Rb₆Co₂O₇ (P2₁/c) was studied in DFT-r2SCAN, where its largest atomic magnetic moment equals 2.85 μ_B, its μ0M equals 0.00 T and its energy by which FM order is favored over the best competing order equals -180 meV per magnetic atom.

The (310) surface plane of Ce₆Fe₂Ga (C2/m) was studied in DFT-r2SCAN (remark: perhaps lowered by a distortion), where its surface energy σ equals 0.97 J/m^2.

AsTeO₄Br (P2₁/m) was studied in r²SCAN+rVV10, where its volume equals 16.7 Å3/atom.

Within DFT-r2SCAN, the (21-31) surface of Zr3N (P6322) is found to have a surface energy σ of 2.07 J/m^2.

Within DFT-r2SCAN, YMoAlC (C2/c) is found to have a calculated band gap of 0.00 eV.

Within r²SCAN+rVV10, Ag2GeS3 (Cmc21) (no spin) is found to have a density of 4.85 g/cm3 and an energy of cohesion of 3.55 eV atom⁻¹. In experiments on Ag2GeS3 (orthorhombic, Cmc21), the density is 4.828 g/cm³ (calculated from lattice parameters, X-ray).

Ba₂CuTiN₃ (P4/nmm) was studied in DFT-r2SCAN, where its density equals 5.77 g/cm3, its energy of cohesion equals 4.89 eV atom⁻¹ and its N(EF) equals 0.028 per eV per atom.

Within DFT-r2SCAN, TiRu₃O₈ (Immm) (remark: the magnetic order is undecided) is found to have a largest atomic magnetic moment of 1.03 μ_B, a μ0M of 0.00 T and an absolute spin polarisation at the Fermi level of 0.00 %.

Within r²SCAN+U, Mn₂Zr₃O₈ (P4₃32) is found to have a formation energy per atom of -3.20 eV atom⁻¹.

Within DFT-r2SCAN, the (011) surface plane of Fe₁₃Si₂ (P-1) is found to have a surface energy σ of 2.40 J/m^2.

The (02-21) surface of Ti5Si (R32) was studied in DFT-r2SCAN, where its electron work function equals 3.66 eV.

Within DFT-r2SCAN, LiMgHf₂Ir₂AlSn (R3m) is found to have a volume of 16.4 Å3/atom.

Ca₃LaAlAs₄ (Pbam) was studied in DFT-r2SCAN, where its formation energy per atom equals -1.36 eV atom⁻¹.

The (001) surface plane of CoFe₄B₁₂N₁₂Se₃S₂ (C2/m) was studied in DFT-r2SCAN, where its VBM depth below vacuum equals 4.97 eV.

Within r²SCAN+U, Cd₃Ni₂SnO₇ (R-3m) is found to have a magnetic moment per atom of 0.00 μ_B/atom.

LiAgSn2F10·2H2O (P1) was studied in DFT-r2SCAN, where its formation energy per atom equals -2.12 eV atom⁻¹.